| compound | space group | system | functional | remark | result |
|---|---|---|---|---|---|
| (100) iridium monosilicide surface | P21/c | 16.8 Å thick | HSE | - | calculated energy band gap 0.00 eV |
| (010) Ge2Sb2SeTe4 surface | Cm | 5.9 Å thick | DFT-LDA | - | electron affinity χ 3.93 eV |
| MgZr2Rh | P4mm | neutral Mg vacancy defect (Vac(Mg)), 32-atom simulation cell | EV93 | - | density of states within about 0.4 eV of the Fermi energy 0.660 states/eV per atom |
| HfTaNbC3 | P3m1 | neutral O interstitial defect (O(i)), 48-atom simulation cell | GGA-PBEsol | - | density of states within about 0.4 eV of the Fermi energy 0.372 states/eV per atom |
| RbTlS | P3m1 | Se-for-S substitution (Se(S)), 1 of 9 replaced | MS-B86bl | doubtful: it includes the strain energy of another functional's geometry | substitution energy E_sub -0.15 eV |
| Sr2Zn4InAl3 | P-4m2 | neutral Zn vacancy defect (Vac(Zn)) (site 2 of 3), 30-atom simulation cell | rev-vdW-DF2 | - | density of states within about 0.4 eV of the Fermi energy 0.413 states/eV per atom |
| (010) MgPt2Si2 surface | C2/m | 6.8 Å thick | HSE | - | calculated energy band gap 0.00 eV |
| Au2Zn3Sn2 | P63/mmc | Cd-for-Au substitution (Cd(Au)) (11-fold site), 1 of 12 replaced | r²SCAN+SOC | doubtful: it includes the strain energy of another functional's geometry | substitution energy E_sub 1.25 eV |
| Sr2TiPbO6 | P21/c | - | r²SCAN | - | lattice constant a 5.713 Å; unit-cell parameter b 5.740 Å; c-axis length 9.884 Å |
| RbBa2TaO5 | Immm | - | HSE | - | V/N 17.7 Å3/atom |
| U2Co2Al | P4/mbm | Fe-for-Co substitution (Fe(Co)), 1 of 12 replaced | GGA-PBEsol | - | density of states within about 0.4 eV of the Fermi energy 1.931 states/eV per atom |
| MgHg3ZnTe5 | Cm | - | HISS | - | calculated largest energy gap near the Fermi level 0.851 eV; calculated E_gap (HOMO-LUMO) 0.851 eV |
| CuPS | Pnma | neutral S self-interstitial (S(i)), 24-atom simulation cell | GGA-PBEsol | - | density of states within about 0.4 eV of the Fermi energy 0.109 states/eV per atom |
| Ba2SrMg3O6 | C2 | - | DFT-LDA | - | alloy formation enthalpy from the P3121 parent compounds BaMgO2 and SrMgO2 3.867 meV/atom |
| Au12CuIn3 | Amm2 | neutral Au vacancy defect (Vac(Au)) (site 5 of 7), 32-site supercell, all Δμ = 0 relative to the elemental phases | TM | doubtful: it includes the strain energy of another functional's geometry | E_f 0.73 eV |
| (10-10) Ca6PdBi2 surface | P-62m | 14.5 Å thick | r²SCAN | - | average nearest-neighbor distance ⟨d_NN⟩ 3.151 Å; film thickness measured between the outermost atomic centers 12.80 Å; shortest interatomic distance 3.007 Å |